N_Se defect in a free-standing InSe monolayer was studied in DFT-HSE06 (remark: a lower bound, as the guest's own compounds aren't counted; not checked against measurements), where its formation energy when neutral (In-rich, with N from N2 gas) equals 2.00 eV and its formation energy when neutral (Se-rich, with N from N2 gas) equals 3.29 eV. interstitial H at the Σ9 (221)[1-10] symmetric tilt grain boundary in CsCl-type NiAl (1.35 solute atoms per nm²) was studied in LAK + Landauer transport (remark: the same calculation in r2SCAN missed its lab check on pure metals' clean boundaries; a lower structure may exist; may not be converged), where its specific resistance added to the clean boundary's equals -0.010 fΩ m², its specific resistance equals 1.17 fΩ m², its mean electron reflection probability equals 55.4 % and its Landauer conductance per area equals 0.4720 ×10¹⁵ S/m². Within r²SCAN+rVV10, barium-doped ZrO2 in the polar Pca2_1 phase, Ba on 3.12% of cation sites with compensating V_O on 1.56% of O sites ((111) film with ε_xx = ε_yy = -2% in the film plane, one Zr31BaO63 SQS supercell, homogeneous reversal, former spacer layers carrying the polarization afterwards and former polar layers acting as spacers) (remark: this method missed its lab check; real films switch at far lower fields) is found to have an intrinsic coercive field from the path's steepest slope (forward) of 7.9 MV/cm and an intrinsic coercive field from the path's steepest slope (backward) of 4.3 MV/cm. Within LAK with a full core hole on r²SCAN geometries, an O atom (neighbours Ga at 1.86 Å (which has 4 O), Ga at 1.88 Å (4 O), Zn at 2.05 Å (5 O)) in InGaZnO4 in the amorphous phase (no defects, quench #1, broadening = 1 eV, energy calibrated to expt. ZnO peak) (remark: not checked against measurements; a learned potential made the glass) is found to have a peak cross-section of the O K-edge absorption (1st of 2 peaks) of 1.07 Mb and a peak cross-section of the O K-edge absorption (2nd of 2 peaks) of 0.76 Mb. Within rev-vdW-DF2, Mo in place of one Ru atom 3.0 Å below the Ru(10-10) surface (remark: this method missed its lab check on pure metals) is found to have a substitution energy (Mo taken from solid Mo, Ru returned to solid Ru) of -0.46 eV and a segregation energy (from the like site 4.6 Å deep, negative if this site is favored) of -0.19 eV. dissociative electron ionisation of an isolated Hf(CF3)Cl3 molecule into HfCl3⁺, neutral CF3 and 2 outgoing electrons was studied in PBE0-D3(BJ)//ωB97X-D3(BJ) (remark: not checked against measurements), where its thermochemical threshold energy at 0 K equals 10.76 eV. Within DFT-r2SCAN, (111) cleavage through a layer of substitutional Be on Cu sites in Cu (copper) in #225 (1 Be per 4 primitive in-plane unit cells (planar density 4.52 × 10¹⁴ cm⁻²), electrically neutral cell, cleaved between layers initially 2.06 Å apart, Be on the relaxed fracture surface) is found to have a Bader charge of Be of 1.07 e, a shortest Be-Cu distance of 2.351 Å and a height of Be above the outermost host atom of -0.15 Å. Within PBEsol ΔSCF on r²SCAN+rVV10 geometries, a surface Al atom (bonded to 5 O, and to N of the adsorbate; 1.9 Å below the adsorbate-free surface's top heavy atom) beside intact adsorbed imidazole on non-crystalline Al2O3 carrying 7.2 OH per nm² of surface (surface coverage 0.90 nm⁻²) (remark: one small patch, and a learned potential made the glass; the surface is metastable, as it has a lower form; its calibration, in a metal, may not carry over) is found to have a core-level Al 2p3/2 binding energy (from the vacuum level of the adsorbate-free surface, calibrated to one measured line) of 79.37 eV. Within r²SCAN+rVV10, one W atom on free-standing monolayer 1H-WSe2 with a vacancy of one W and three of its Se neighbours (cut from the upper face) (where it lands from above, in a periodic sheet of 77 atoms) is found to have a highest filled level relative to the vacuum (on the atom's side) of -5.12 eV and a lowest empty level relative to the vacuum (on the atom's side) of -4.56 eV. Within r²SCAN + transition-state theory with r²SCAN vibrations, Ru2Al3 in #139 (exactly stoichiometric) (remark: this method missed its lab check on diffusion in compounds; a lower path may exist; uses lower magnetic states in which it wasn't relaxed) is found to have a Arrhenius activation energy at 300 °C of the net-transport (not tracer) diffusivity of whole formula units (along c) of 6.11 eV, a log10 of the net-transport (not tracer) diffusivity of whole formula units in cm²/s at 100 °C (along c) of -81.6, a log10 of the net-transport (not tracer) diffusivity of whole formula units in cm²/s at 300 °C (along c) of -53.1, a log10 of the net-transport (not tracer) diffusivity of whole formula units in cm²/s at 400 °C (along c) of -45.0, a prefactor of the net-transport (not tracer) diffusivity of whole formula units (along c) of 4 cm²/s and an activation volume of the net-transport (not tracer) diffusivity of whole formula units (along c) of 1.64 atomic volumes. Within r²SCAN ΔSCF on HSE06 geometries, a Si atom (bonded to 3 Si at 2.35 to 2.42 Å; 2.0 Å from the defect's centre; 3.9 Å into the Si from the interface) at a Si vacancy (charge 0; 4.8 Å into the Si from the interface) in a stack of SiO2 on Si(001) (model 3) (remark: atoms' shifts narrowly missed their lab check; one small model of the interface; the frozen core made Si's shifts 12% too large in test molecules) is found to have a core-level Si 2p binding-energy shift (relative to the same atom without the defect) of 0.33 eV. Ti(cyclo[CCHCHCHCH]) adsorbed on Si/Ti-terminated C54-TiSi2(131) (axes a < b < c) was studied in rev-vdW-DF2, where its shortest bond from adsorbate Ti to surface Si equals 2.40 Å, its shortest bond from adsorbate Ti to surface Ti equals 2.79 Å, its shortest bond from adsorbate C to surface Si equals 1.91 Å, its shortest bond from adsorbate C to surface Ti equals 2.39 Å, its longest Ti-C bond length within the adsorbate equals 2.42 Å and its longest C-C bond length within the adsorbate equals 1.45 Å.